DFT results

## MgLa2SiO6 (R-3, no. 148), biaxial ε∥ = -2.4%, (0001) plane
HSE06 results
calculated E_gap: 5.3 eV

## FeNi5Au2N2 (I4/mmm, no. 139)
r2SCAN results
calculated E_gap: 0.0 eV

## La4PdAuSn8 (Cm)
HSE06 results
calculated E_gap: 0.0 eV

## PbFCl, sheet
GW (G0W0@r2SCAN) results
calculated E_gap: 5.9 eV

## C6H4BCl3N2Te (C2/m, no. 12)
LDA results
calculated E_gap: 1.2 eV

## Sr2Al2Se5 (Ima2, no. 46)
HSE06 results
calculated E_gap: 1.1 eV

## Bi3SbS2Te4 (R3m)
HSE06+D3(BJ) results
calculated E_gap: 1.0 eV

## Sr3Ga2As4 (C2/c, no. 15)
AM05 results
calculated E_gap: 0.7 eV

## Zr3Sn (P6_3/mmc, no. 194)
LDA results
calculated E_gap: 0.0 eV
measured: Zr3Sn (A15, Pm-3n): band gap = 0 eV (a metal, no gap)

## K2AuCuSe2 (C2/m, no. 12)
PBEsol results
calculated E_gap: 1.2 eV

## Sc8Cd3Ag (C2/m, no. 12)
PBEsol results
calculated E_gap: 0.0 eV

## BeCuGaS3 (Cc, no. 9), at the lattice parameters of BeCuGaSe3
HSE06 results
calculated E_gap: 2.1 eV